Simulation summary

Calculations on Hf3NiPd2Al3 (space group No. 189) with r²SCAN yield an electronic density of states N(EF) with SO coupling of 0.25 per eV per atom.
Calculations on InHfRuO6 (space group P42nm) with r²SCAN yield a principal component of the electric field gradient at the indium site of 4.86 ×10²¹ V/m², an EFG asymmetry (In) of 0.09, a magnitude of CQ(In) of 90.8 MHz, an In NQR frequency ν_NQR (highest line) of 15.1 MHz, a principal component of the electric field gradient at the hafnium site of 11.2 ×10²¹ V/m² and an EFG asymmetry (Hf) of 0.35.
Calculations on HfZrB4 (space group No. 47) with r²SCAN yield an average Bader volume of Hf of 11.7 Å^3, an average Bader volume of Zr of 11.7 Å^3 and an average Bader volume of B of 9.3 Å^3.
With r²SCAN, we obtain for Zr4InBiN2 (space group P-6m2) an intraband plasma frequency of 4.41 eV, a root-mean-square Fermi velocity of 4.82 ×10⁵ m/s, a ρλ of 13.1 ×10⁻¹⁶ Ω m², a lowest plasma frequency ωp of 2.18 eV, a largest principal value of ωp of 5.18 eV and a ρλ product along the best axis of 9.54 ×10⁻¹⁶ Ω m².
Calculations on Mg4NiPt3 (space group No. 139) with r²SCAN yield a volume-specific absorption cross-section σ_abs/V of a small sphere in H₂O (400–700 nm) of 21 μm²/μm³ and a volume-specific absorption cross-section σ_abs/V of a small sphere in H₂O (700–1350 nm) of 4.1 μm²/μm³.
Calculations on Mn4AuZnN2 (space group No. 38) with r²SCAN yield a magnitude of CQ(N) of 0.601 MHz and a N NQR frequency ν_NQR (highest line) of 0.451 MHz.
Calculations on Sr2Pd6Ge (space group No. 164) with r²SCAN yield an average volume per atom of 19 Å³/atom.
Calculations on Mn4Ni15Sb (space group No. 123) with r²SCAN yield a principal component of the electric field gradient at the antimony site of 4.18 ×10²¹ V/m², an EFG asymmetry (Sb) of 0.00, a magnitude of CQ(Sb) of 54.9 MHz and a Sb NQR frequency ν_NQR (highest line) of 16.5 MHz.
Calculations on TlCdBrCl2 (space group No. 63) with r2SCAN+rVV10 yield a splitting of the top two valence bands of 0.00 eV.
Calculations on Ba3Zn3Si2 (space group Cmcm) with r²SCAN yield a formation enthalpy of -0.3 eV atom⁻¹.
Calculations on Y6Rh2In (space group No. 71) with r²SCAN yield an indium 5p occupation number per atom of 2.6 and an EF-referenced center of mass of the occupied In 5p partial DOS of -1.74 eV.
Calculations on LiBeAsO4 (space group I-4) with r2SCAN shifted to the HSE06 gap yield a refractive index at 589 nm (E ⊥ c) of 1.68 and an index of refraction for c-polarized light (589 nm) of 1.67.
Calculations on LuNbN2 (space group P63/mmc) with r²SCAN yield a DOS effective mass md* of the conduction band of 1.0 m_0, an electron effective density of states (Nc) at 300 K of 2.7e+19 per cm³, an energy offset of the second conduction band from the first of 0.00 eV, a hole effective mass of 0.10 m_0, a hole DOS effective mass of 0.17 m_0 and a Nv at 300 K of 1.7e+18 per cm³.
Calculations on Sc2RhGe2 (space group No. 127) with r²SCAN yield a germanium 4p occupation number per atom of 3.1 and an EF-referenced center of mass of the occupied Ge 4p partial DOS of -3.32 eV.
Calculations on VRhSn (space group No. 216) with r²SCAN yield a shear modulus G of 51.0 GPa, an E-modulus of 138 GPa, a Poisson's ratio (μ) of 0.36, a density of 8.32 g/cm³, a bulk modulus of elasticity of 162 GPa and a Ranganathan–Ostoja-Starzewski anisotropy index of 0.00.
With r²SCAN, we obtain for GaCr5S8 (space group No. 8) a DOS effective mass md* of the conduction band of 6.3 m_0, an electron effective density of states (Nc) at 300 K of 4e+20 per cm³, a separation between the lowest conduction band and the next one of the same spin of 0.01 eV, a hole effective mass of 3.2 m_0, a hole DOS effective mass of 3.2 m_0 and a Nv at 300 K of 1.4e+20 per cm³.
With r2SCAN+U, we obtain for Mg30MnFeO32 (space group No. 47) an absolute difference between majority- and minority-spin VBM energies of 0.93 eV and an opposite-spin conduction band edge above the CBM of 0.10 eV.
Calculations on SrCu2Sb2 (space group No. 129) with r²SCAN yield an average volume per atom of 22 Å³/atom.
Calculations on Li4Cr3Sn2V3O16 (space group No. 1) with r2SCAN+U yield an average Bader volume of Li of 2.9 Å^3, an average Bader volume of Cr of 7.7 Å^3, an average Bader volume of Sn of 10.2 Å^3, an average Bader volume of V of 7.2 Å^3 and an average Bader volume of O of 13.1 Å^3.
With r2SCAN+rVV10, we obtain for Rb3CePu2Se6 (space group C2/m) a magnetization M of 0.9 Bohr magnetons per atom.
With r²SCAN, we obtain for MnNi6Ga (space group No. 123) an average volume per atom of 11 Å³/atom.
Calculations on Zr3Sn2S8 (space group No. 12) with r2SCAN+rVV10 shifted to the HSE06 gap yield a long-wavelength refractive index of 3.26, a high-frequency relative permittivity of 10.6, a n at 589 nm of 3.75, an optical birefringence (λ → ∞) of 0.391, a birefringence at 589 nm of 0.268 and a lowest photon energy with direct absorption coefficient α_dir ≥ 1 μm⁻¹ of 1.40 eV.
Calculations on HfFePdAl (space group No. 216) with r²SCAN yield an average Bader volume of Hf of 13.1 Å^3, an average Bader volume of Fe of 16.4 Å^3, an average Bader volume of Pd of 21.8 Å^3 and an average Bader volume of Al of 9.7 Å^3.
With r²SCAN, we obtain for ScCoB4 (space group Pbam) a magnitude of CQ(Co) of 40.3 MHz and a Co NQR frequency ν_NQR (highest line) of 8.37 MHz.